Computed values

monoclinic Ba1 Cd2 K2 Te4 in C2/m, (010) slab, t_film = 9.2 Å
functional: r²SCAN
CBM depth below vacuum: 2.74 eV

monoclinic Bi1 S2 Sb3 Te4 in Pm, 2D form, 1 layer thick
functional: HSE06+D3
remark: doubtful
CBM depth below vacuum: 4.16 eV